| formula | symmetry | method | enthalpy of formation [eV/atom] |
|---|---|---|---|
| barium scandium oxide (Ba5Sc6O14) | Cmc21, orthorhombic | DFT (r2SCAN) | -3.36 |